Computed values

## CoNi₂WO₆ (R3), at p = 8 GPa
GGA-PBE results
largest atomic spin magnetic moment: 2.343 μ_B